DFT results

## Mg$_{2}$Cd$_{2}$AsSe$_{2}$I [P1, #1]
PET-OMat-S (machine-learned potential) results
bulk modulus: 35 GPa